First-principles data

CH3CHCHCH2 adsorbed on the Ir (211) facet was studied in r²SCAN+rVV10//rev-vdW-DF2 (remark: the same calculation in rev-vdW-DF2 missed its lab check), where its formation energy (against CH4(g) and H2(g)) equals 1.35 eV.
Within HSE06 (relaxed in HSE06), oxygen interstitial in melt-quenched amorphous InGaZnO4 (3 K/ps) (at a site where it rests at charge 0 as a peroxide ion, with O bonded to In at 2.19 Å, In at 2.22 Å, Zn at 2.26 Å, and O bonded to Ga at 2.10 Å, Zn at 2.11 Å, Fermi level at the conduction band minimum, against ½O2) (remark: a learned potential made the glass; not checked against measurements, and a related check on crystals missed; one site in one model) is found to have a formation energy (charge 0) of 0.99 eV, a formation energy (charge -1) of 0.19 eV and a formation energy (charge -2) of -1.18 eV.
Within HSE06 hybrid DFT, the F_O defect in a-In-Ga-Zn-O with a cation ratio of In:Ga:Zn = 1:1:2 (mean over 5 sites with 1 In + 2 Zn around the defect's anion, Fermi level at the conduction band minimum, against ½F2 and ½O2) (remark: a learned potential made the glass; not checked against measurements) is found to have a formation energy (charge +1) of -0.71 eV.
MoHCp2 adsorbed on Mo(110) was studied in rev-vdW-DF2 (remark: this method missed its lab check), where its formation energy (against Mo(s), CH4(g) and H2(g)) equals 7.68 eV.
Within r²SCAN+rVV10//rev-vdW-DF2, CCHCHC on I-precovered Rh(111) (3.0 I/nm²) (1.01 nm² cell) (remark: the same calculation in rev-vdW-DF2 missed its lab check on clean surfaces; the slab's lower magnetic state isn't used) is found to have a formation energy (against CH4(g) and H2(g)) of 4.54 eV and a change in adsorption energy from the clean surface (positive if weaker) of 0.20 eV.
WO((CH3)3CN) adsorbed on W(110) was studied in r²SCAN+rVV10//rev-vdW-DF2 (remark: the same calculation in rev-vdW-DF2 missed its lab check), where its formation energy (against W(s), CH4(g), NH3(g), H2O(g) and H2(g)) equals 0.75 eV.
Within RPBE//rev-vdW-DF2, Al(N(CH3)3) adsorbed on Al-terminated Al3Ta(110) (remark: the same calculation in rev-vdW-DF2 missed its lab check) is found to have a formation energy (against Al(s), CH4(g), NH3(g) and H2(g)) of 3.36 eV.
Within optB88-vdW//rev-vdW-DF2, Co(tmeda) adsorbed on Co/Si-terminated CoSi(100) (tmeda: tetramethylethylenediamine) (remark: the same calculation in rev-vdW-DF2 missed its lab check) is found to have a formation energy (against Co(s), CH4(g), NH3(g) and H2(g)) of 4.37 eV.
Ru(CH3CH) adsorbed on the Ru (10-15) facet was studied in r²SCAN+rVV10//rev-vdW-DF2 (remark: the same calculation in rev-vdW-DF2 missed its lab check), where its formation energy (against Ru(s), CH4(g) and H2(g)) equals 1.17 eV.
Within optB88-vdW//rev-vdW-DF2, Cu(CH3CH(CH2)NC(CH3)NCH(CH3)CH3) adsorbed on Al-terminated θ-CuAl2(001) (remark: the same calculation in rev-vdW-DF2 missed its lab check) is found to have a formation energy (against Cu(s), CH4(g), NH3(g) and H2(g)) of 5.29 eV.
Within r2SCAN meta-GGA, Zn substituting for Al near the a-Al2O3/a-InGaZnO4 interface (1.6 Å into the amorphous Al2O3 from interface 1, at a site bonded to 4 O, Fermi level at the VBM of amorphous InGaZnO4, against hcp Zn and fcc Al) (remark: one site in one model; not converged with the cell's size; not checked against measurements) is found to have a formation energy (charge -1) of 5.25 eV.
Within rev-vdW-DF2, Mo(HCl)(NH2)Cl4 on Mo/N-terminated β-Mo2N(001) (remark: this method missed its lab check; some starts fell apart, so it may be short-lived) is found to have a formation energy (against Mo(s), HCl(g), NH3(g) and H2(g)) of -4.68 eV.
Within optB88-vdW//rev-vdW-DF2, CH2N on the Ni/Si-terminated NiSi(010) surface (b < a < c setting) (remark: the same calculation in rev-vdW-DF2 missed its lab check) is found to have a formation energy (against CH4(g), NH3(g) and H2(g)) of 0.83 eV.
Within RPBE//rev-vdW-DF2, the Si-terminated C49-TiSi2(021) slab (cell edges a < c < b) with adsorbed TiI2 (remark: the same calculation in rev-vdW-DF2 missed its lab check) is found to have a formation energy (against Ti(s), HI(g) and H2(g)) of -3.33 eV.
Al(CH3) adsorbed on Al/Sc-terminated Al3Sc(111) precovered with 9.5 C per nm² (1.16 nm² cell) was studied in r²SCAN+rVV10//rev-vdW-DF2 (remark: the same calculation in rev-vdW-DF2 missed its lab check on clean surfaces; the surface itself rearranges; the layer rearranges into a higher form than its reference, and a lower one may exist; the layer has a lower arrangement that the search missed; may include a further rebuilding of the surface), where its formation energy (against Al(s), CH4(g) and H2(g)) equals -0.69 eV and its change in adsorption energy from the clean surface (positive if weaker) equals -0.72 eV.
Within r²SCAN+rVV10//rev-vdW-DF2, CCHCHCHC* on Si-terminated Mo5Si3(110) (remark: the same calculation in rev-vdW-DF2 missed its lab check) is found to have a formation energy (against CH4(g) and H2(g)) of 6.26 eV.
Within r²SCAN+rVV10//rev-vdW-DF2, Ta(HI)N on N-terminated ε-TaN(10-11) (remark: the same calculation in rev-vdW-DF2 missed its lab check) is found to have a formation energy (against Ta(s), HI(g), NH3(g) and H2(g)) of -1.22 eV.
a water interstitial (H2O or 2 OH) in amorphous In-Ga-Zn oxide of atomic ratio In:Ga:Zn = 4:1:1 (at a site beside a void where it rests at charge 0 as two hydroxyls, with O bonded to Zn at 2.08 Å, In at 2.26 Å, In at 2.26 Å, and O bonded to In at 2.09 Å, In at 2.17 Å, Fermi level at the conduction band minimum, against water vapour) was studied in r2SCAN meta-GGA (remark: a learned potential made the glass; not checked against measurements, and a related check on crystals missed; without dispersion; one site in one model), where its formation energy (charge 0) equals -1.03 eV.
AlHCp adsorbed on Al/Co-terminated CoAl(110) was studied in rev-vdW-DF2 (remark: this method missed its lab check), where its formation energy (against Al(s), CH4(g) and H2(g)) equals 3.36 eV.
interstitial H in amorphous In-Ga-O with an In/Ga atomic ratio of 3/1 (mean over sites, Fermi level at the conduction band minimum, against ½H2) was studied in r2SCAN meta-GGA (remark: a learned potential made the glass; not checked against measurements; some of its traps are shallow in r2SCAN, and may ionise in a larger cell), where its formation energy (charge -1) equals 1.20 eV and its formation energy (charge -1, counting only the hydride at -1) equals 1.70 eV.
Within RPBE//rev-vdW-DF2, Al(CH3)2Cp adsorbed on Al/Ir-terminated IrAl(110) (remark: the same calculation in rev-vdW-DF2 missed its lab check) is found to have a formation energy (against Al(CH3)2Cp(g)) of -1.20 eV and a formation energy (against Al(s), CH4(g) and H2(g)) of 6.62 eV.
Within r²SCAN+rVV10//rev-vdW-DF2, adsorbed NH on tetragonal MoSi2(112) (Si termination, Si precoverage 16.9 nm⁻²) (1.24 nm² cell) (remark: the same calculation in rev-vdW-DF2 missed its lab check on clean surfaces; the surface itself rearranges; the layer rearranges into a lower form than its reference) is found to have a formation energy (against NH3(g) and H2(g)) of -1.33 eV and a change in adsorption energy from the clean surface (positive if weaker) of -0.73 eV.
Within optB88-vdW//rev-vdW-DF2, C2* on Si-terminated NbSi2(10-12) (remark: the same calculation in rev-vdW-DF2 missed its lab check) is found to have a formation energy (against CH4(g) and H2(g)) of 3.26 eV.
Within DD-PBE0, one F atom replacing one O atom in amorphous Ga-Zn oxide (Ga:Zn atomic ratio 2:1) (at an O site originally bonded to Ga at 1.85 Å, Ga at 1.92 Å, Zn at 2.20 Å, Zn at 2.24 Å, Fermi level at the conduction band minimum, against ½F2 and ½O2) (remark: a learned potential made the glass; not checked against measurements; one site in one model; may include the glass's own relaxation) is found to have a formation energy (charge +1) of 0.40 eV.